Computed values

Compound  Functional  Remark  Distance to the nearest Ru atom (at its lowest site) [Å]  Height above the clean surface's outermost atom (at its lowest site) [Å]  Bader charge (at its lowest site) [e]  Magnitude of its Hirshfeld spin moment (at its lowest site) [μB]
single W adatom on Ru(0001) with Ni in a quarter of its top layer  r2SCAN+rVV10  the added element's arrangement is assumed  2.33  1.68  0.50  0.00